Calculated properties

crystal  symmetry  theory  heat of formation [eV/atom]
Na₂BaPbS₄  I4̄2m  r2SCAN+rVV10  -1.2
Pa2Ni6Ru2P  Amm2  DFT (r2SCAN)  -0.5
Ti₂MoSn  P4/mmm  DFT (r2SCAN)  -0.3
CaNiAl4Si2  P-3m1  DFT (r2SCAN)  -0.4
Ca₂AlNbO₆  R3̄  DFT (r2SCAN)  -3.3
ScGa₂AlO₆  Pna2₁  DFT (r2SCAN)  -2.8
NaBH₃  R3̄m  DFT (r2SCAN)  -0.4
WAl  P4/nmm  DFT-PBE  -0.1
TiTaS4  Cm  r2SCAN+rVV10  -1.3
LaCoGe  P4/nmm  DFT (r2SCAN)  -0.6
NaSb₂F₇  C2  DFT (r2SCAN)  -2.6
LiHf₂  P3̄m1  r2SCAN+rVV10  0.0